DFT-LDA run on In3NPAs (space group P3m1, no. 156) finished: Debye temperature (elastic) = 264.5 K